Within r²SCAN, ZrTaSi in I4/mmm, #139 is found to have a density of states within about 0.2 eV of the Fermi energy of 0.471 states/eV per atom.
BaPd₂P₄ in I4/mmm, #139 was studied in HSE06, where its density of states within about 0.2 eV of the Fermi energy equals 0.183 states/eV per atom.
Within r²SCAN+SOC, VFe in P2₁/m, #11 (remark: not the ground state; doubtful) is found to have a density of states within about 0.2 eV of the Fermi energy of 0.807 states/eV per atom, a maximum local spin moment of 2.383 μ_B and a maximum magnitude of the site-projected orbital moment of 0.042 μ_B. Measurements on VFe (CsCl type, ordered, Pm-3m) find an ordered moment of 1.14 μB (for Fe, approximate, derived from sublattice moments of 80% ordered sample).
Within rVV10, Ni₅SbTe₂ in I4/mmm, #139 is found to have a density of states within about 0.2 eV of the Fermi energy of 0.773 states/eV per atom, a modulus of rigidity (Hill average) of 25.95 GPa, an isotropic Young's modulus in the Voigt–Reuss–Hill (VRH) scheme of 66.41 GPa, an elastic stiffness coefficient c11 of 108.7 GPa, an elastic stiffness coefficient c12 of 15.73 GPa and an elastic stiffness coefficient c13 of 35.13 GPa.
Within AM05, ZrSnTe in P4/nmm, #129 (remark: doubtful) is found to have a density of states within about 0.2 eV of the Fermi energy of 0.212 states/eV per atom.
Within GGA-PBEsol, Ti₂Rh₄SiGe in Cmmm, #65 ((001) plane strained biaxially by +1.5%, remaining dimensions unchanged) is found to have a density of states within about 0.2 eV of the Fermi energy of 0.463 states/eV per atom, a total energy per atom referenced to zero strain of 10.44 meV/atom and an average in-plane normal stress (+ tensile, − compressive) of 7.866 GPa.
YC in R3̄m, #166 (using the YB cell parameters) was studied in HSE06, where its density of states within about 0.2 eV of the Fermi energy equals 0.434 states/eV per atom and its mean carrier speed at the Fermi energy equals 4.862 10⁵ m/s.
Within OFR2, Pb₂C in I4̄m2, #119 is found to have a density of states within about 0.2 eV of the Fermi energy of 0.506 states/eV per atom.
Within r²SCAN, WV in Pm3̄m, #221 is found to have a density of states within about 0.2 eV of the Fermi energy of 0.819 states/eV per atom and a mean carrier speed at the Fermi energy of 5.782 10⁵ m/s.
Zr5Zn in P-62m was studied in rVV10, where its density of states within about 0.2 eV of the Fermi energy equals 0.968 states/eV per atom.
Ti in P6/mmm, #191 (+1.5% uniaxial deformation along [0001]) was studied in TASK, where its density of states within about 0.2 eV of the Fermi energy equals 0.720 states/eV per atom and its mean carrier speed at the Fermi energy equals 2.498 10⁵ m/s.
Within WC, BaIn₂ in Imma, #74 is found to have a density of states within about 0.2 eV of the Fermi energy of 0.224 states/eV per atom.
Within r²SCAN+SOC, Mg₂B in P3̄m1, #164 is found to have a density of states within about 0.2 eV of the Fermi energy of 0.279 states/eV per atom.
BaCuGaGe₂ in I4̄m2, #119 was studied in HSEsol, where its density of states within about 0.2 eV of the Fermi energy equals 0.204 states/eV per atom.
ScTa₅ in Cmmm, #65 was studied in LDA, where its density of states within about 0.2 eV of the Fermi energy equals 1.496 states/eV per atom.
La₂PdCu₃ in Pmm2, #25 was studied in LDA, where its density of states within about 0.2 eV of the Fermi energy equals 0.674 states/eV per atom.